First-principles data

1. GaZn2 in P-3m1: r2SCAN-L average v_F 11.59 10⁵ m/s
2. F6LiNaSn in P312, in the unit cell of NaLiTiF6: DD-r2SCANH calculated band gap 11.87 eV
3. InMgRbSr in F-43m: DFT (r2SCAN) mean atomic volume 38.8 Å³ per atom
4. AlLiS2 in P3m1: DFT-LDA m_e* 0.56 m_0
5. Pd2Ta5 in I4/mmm, biaxial ε_∥ = +1.6%, (001) plane: DFT (PBEsol) (remark: without LO-TO splitting) maximum zone-center phonon frequency (no LO-TO splitting) 186 cm-1
6. CuPSr in P6_3/mmc, in the unit cell of BaCuP: PBEsol+D3(BJ) calculated band gap 0.00 eV
7. gamma-N5P3, -2% uniaxial strain parallel to [100]: DD-r2SCANH calculated band gap 4.85 eV; vs experiment: N5P3 (amorphous): optical gap = 5.1 eV (film, approximate value)
8. BaO3Si in R-3m, uniaxial strain ∥ [1-100]: -4.5%, transverse dimensions constant: DFT (r2SCAN) strain energy per atom 23.21 meV atom⁻¹, tension-positive uniaxial stress -14.76 GPa
9. INSn in P4/nmm, in the unit cell of CeNI: rVV10 lowest zone-center optical phonon frequency (negative if imaginary) -53.64 cm-1
10. CaSi2Zn2 in P6_3/mmc: PET-OMAD-S (machine-learned potential) mean atomic volume 19.5 Å³ per atom
11. AuMoZr2 in P4/mmm, under +0.75% shear between [100] and [001]: WC calculated band gap 0.00 eV
12. AsF4K in C2, biaxial ε_∥ = +1.5%, (001) plane: hybrid DFT (HSE06) calculated lowest direct bandgap 6.421 eV